Computed values

At the HSE06//r2SCAN+rVV10 level, the reaction 1/2 Cl2(g) → Cl(surface) on initially bare AlN(10-10), after adsorbing 6.5 Cl per nm² (0.93 nm² cell) (remark: not checked against measurements; a rebuilt layer, which a real surface needn't reach) shows a cumulative average reaction energy up to this coverage, starting from zero of -2.11 eV and a coverage-averaged reaction energy, 4.3 nm⁻² → this coverage of -2.60 eV.
According to RPBE//r2SCAN+rVV10, the reaction O(surface) + Br2(g) → 2 Br(surface) + 1/2 O2(g) on initially bare amorphous HfO2, after replacing 0.8 O per nm² by 2 Br each (1.20 nm² cell) (remark: not checked against measurements; one patch of a glass that a learned potential made) has a cumulative average reaction energy up to this coverage, starting from zero of -0.34 eV.
According to HSE06//r2SCAN+rVV10, the reaction 1/2 Cl2(g) → Cl(surface) on initially unpassivated, dimerized germanium (100) in the buckled p(2×2) structure, after adsorbing 4.7 chlorine atoms per nm² (1.28 nm² surface cell) (remark: r2SCAN+rVV10 missed its lab check on metals) has a cumulative average reaction energy up to this coverage, starting from zero of -2.06 eV and a coverage-averaged reaction energy, 3.1 nm⁻² → this coverage of -2.02 eV.
According to HSE06//r2SCAN+rVV10, the reaction OH(surface) + 1/2 Cl2(g) → Cl(surface) + 1/2 O2(g) + 1/2 H2(g) on α-cristobalite SiO$_2$(101) with a single-silanol density of 4.9 nm⁻², after 3.7 nm⁻² of OH were swapped for Cl (1.63 nm² surface cell) (remark: not checked against measurements) has a cumulative average reaction energy up to this coverage, starting from zero of 1.82 eV.
At the r2SCAN+rVV10 level, the reaction H(g) → H(surface) on H-terminated Si(110) (one H per top Si atom) with 4.8 H per nm² additionally adsorbed (1.25 nm² surface cell) (remark: this method missed its lab check on metals; a rebuilt layer, which a real surface needn't reach) shows a cumulative average reaction energy up to this coverage, starting from zero of -2.27 eV.
At the rev-vdW-DF2//r2SCAN+rVV10 level, the reaction Br(g) → Br(surface) on Br adsorbed on clean Pt(111), coverage 7.5 nm⁻² (0.80 nm² surface cell) (remark: r2SCAN+rVV10 missed its lab check; a rebuilt layer, which a real surface needn't reach; r2SCAN+rVV10's magnetism here may be an artefact) shows a cumulative average reaction energy up to this coverage, starting from zero of -2.48 eV.
According to RPBE//r2SCAN+rVV10, the reaction NH3(g) → N(surface) + 3/2 H2(g) on N adsorbed on clean Cu(110), coverage 11.2 nm⁻² (0.72 nm² surface cell) (remark: r2SCAN+rVV10 missed its lab check; a rebuilt layer, which a real surface needn't reach) has a cumulative average reaction energy up to this coverage, starting from zero of 2.07 eV.
At the r2SCAN+rVV10 level, the reaction 1/2 H2(g) → H(surface) on initially bare Ir(100), after adsorbing 0.9 H per nm² (1.18 nm² cell) (remark: this method missed its lab check) shows a cumulative average reaction energy up to this coverage, starting from zero of -0.78 eV.